Simulation summary

compound  symmetry  case  functional  E_vac − EF [eV]
Ru3Si7  Im-3m  (321) face  r²SCAN  4.62
NaCa2OsO6  P21  (001) surface  r²SCAN  3.26
Zr2Pd3P3  Pnma  (410) face  r²SCAN  4.55
BaPd2S4  P2_1/m  (101) face  r²SCAN  4.11
ScNiGa2  Cmcm  (170) face, spin-restricted  r²SCAN  3.66
Ba2AlGe2  Ibam  (110) face  r²SCAN  2.22
Ti4Ir3  P-1  (010) surface  r²SCAN  4.08
MnCo2Al4  P4/mmm  (112) face  r²SCAN  4.58
Nd2Er3Te6  C2/m  (10-1) face  r2SCAN+rVV10  3.31
indium(I) sulfide  R-3m  (0001) face  r2SCAN+rVV10  3.79
Ni6SiAs  Cmcm  (112) face, spin-restricted  r²SCAN  4.78
NiGa5  I4/mcm  (211) face, spin-restricted  r²SCAN  4.35
MgIrIn2  Cmcm  (001) face  r²SCAN  3.91
Th3In  Pm-3m  (111) surface  r2SCAN+rVV10  3.62
Mn3Pt7  C2/m  (310) face  r²SCAN  4.82
Sc3Hf2Sb3  P6_3/mcm  (0001) face  r²SCAN  3.17
Fe8In2Si  C2/m  (112) face  r²SCAN  4.57
Zr5Al3C  P63/mcm  (0001) surface  r²SCAN  3.46
Hf2NbIn  Cmcm  (010) surface  r2SCAN+rVV10  4.68
Sn2Te3  P-3m1  (0001) face  r2SCAN+rVV10  4.91
CaTa2Al4  I4/mmm  (112) face  r²SCAN  3.85
Pt2Sn  I4/mmm  (111) face  r²SCAN  4.65
D019 Mn3Ge  -  (0001) face  r²SCAN  4.20
LiEr4Ge4  Pnma  (121) face  r²SCAN  2.61
Y6C2N  C2/m  (10-1) surface  r2SCAN+rVV10  3.28
CeMg2Si2-type BaPd2As2  -  (113) face  r²SCAN  3.54
MgNi5B2  Immm  (103) surface, no spin  r²SCAN  4.89
Y4Pd3Al16  P4/mmm  (101) face  r²SCAN  4.15
Nb2FeB2  P4/mbm  (100) surface  r²SCAN  4.33
SrPtIn4  Cmcm  (100) face  r2SCAN+rVV10  3.95
MnIr2  I4/mmm  (101) surface  r2SCAN+rVV10  4.65
Y3As2Te  P-3m1  (10-12) face  r²SCAN  3.05